Computed values

Calculations on orthorhombic MgSiN2 ((001) biaxial strain, ε = +0.8%) with PBEsol yield a strain energy per atom of 1.654 meV atom⁻¹ and an average in-plane normal stress (+ tensile, − compressive) of 3.069 GPa.

Calculations on weberite Sr2Sb2O7 with RS-DDH yield a theoretical bandgap of 4.25 eV. As measured, Sr2Sb2O7 (Imma) has a band gap of 4.0 eV (weberite).

Calculations on YNaOS (space group R-3m) with GAM yield a ΔE_f of -1.97 eV/atom.

Calculations on ZnHg3SeTe3 (space group R3m) with LDA yield a mean atomic volume of 30.7 Å³/atom.

With r²SCAN, we obtain for Cs2RbKH4 (space group Cmmm) (remark: doubtful) a harmonic average of the effective mass of holes over crystal directions of 0.785 mₑ.

Calculations on CsPbTlCl6 (space group P312) (-1% biaxial strain in the (11-20) plane) with r²SCAN yield an a-axis length of 7.224 angstrom, a c-axis lattice parameter of 7.452 angstrom, a crystal density of 3.692 g/cm3, a mean nearest-neighbour distance of 2.744 angstrom, a min. Pb–1NN distance of 2.886 angstrom and a longest Pb–neighbour distance in the first coordination sphere of 2.911 angstrom.

With HSEsol, we obtain for Ta5Fe (space group P4/mmm) ((100) biaxial strain, ε = +1.2%) an electronic DOS in a window of about ±0.2 eV centered on the Fermi energy of 0.745 states/eV per atom, a spin polarization P close to the Fermi level of 13.17 %, a largest single-site spin moment (m_max) of 2.392 μ_B, a strain energy per atom of 4.540 meV atom⁻¹ and an average in-plane normal stress (+ tensile, − compressive) of 3.092 GPa.

Calculations on Mg2HgCd2S5 (space group I-4m2) (pressure: 1.5 GPa) with PBEsol (remark: doubtful) yield a static dielectric constant ε_0 of 9.9.

Calculations on MgAgCu2 (space group P4/mmm) with TM yield an electronic DOS in a window of about ±0.2 eV centered on the Fermi energy of 0.307 states/eV per atom and a mean Fermi speed of 10.46 10⁵ m/s.

Calculations on BeCN2 (space group I-4m2) (+1% uniaxial strain along [001]) with r²SCAN yield a theoretical bandgap of 4.07 eV.

With PBEsol, we obtain for Ge2SSe3 (space group P-1) (on the lattice of Hf2SSe3) an electronic DOS in a window of about ±0.4 eV centered on the Fermi energy of 0.463 states/eV per atom.

Calculations on SrBi2O6 (space group P-31m) with SCAN yield a theoretical lowest direct band-gap energy E_dir of 1.867 eV.